an O vacancy with added H near the interface of amorphous Al2O3 on amorphous SiO2, 1.7 Å into the amorphous SiO2 from interface 1 by r²SCAN (remark: one site in one model; one charge is only metastable; the same calculation in HSE06 missed its lab check) → E(+1/0) − E_V, with E_V of amorphous Al₂O₃ 4.94 eV
an O vacancy near the interface of amorphous Al2O3 on ZnO(11-20), 2.3 Å into the ZnO from interface 1, at a site bonded to 4 Zn by HSE06 (remark: one site in one model; a metastable level; this method missed its lab check) → E(+1/0) − E_V, with E_V of amorphous Al₂O₃ 1.70 eV, E_C − E_t (+1/0, a-Al₂O₃) 3.73 eV
extra O atom at an interstitial site near the amorphous HfO₂/amorphous Al₂O₃ interface, at a depth of 4.9 Å in amorphous Al₂O₃ from interface 1, bonded to 2 Al + 1 O for q = 0 and to 3 Al for q = -2 by HSE06 (remark: one site in one model; a metastable level; the defect moves or rebonds away from this site; not converged with the cell's size; its depth differs with its charge; this method missed its lab check) → E(-1/-2) − E_V, with E_V of amorphous Al₂O₃ 1.82 eV, E_C − E_t (-1/-2, a-Al₂O₃) 3.61 eV
N on O's site near the interface of Al2O3 on GaN(0001), 4.6 Å into the amorphous Al2O3 from interface 2, the N face, (000-1), of GaN against Al2O3, at a site bonded to 3 Al by HSE06 (remark: one site in one model; this method missed its lab check) → E(0/-1) − E_V, with E_V of amorphous Al₂O₃ 2.68 eV, E_C − E_t (0/-1, a-Al₂O₃) 2.76 eV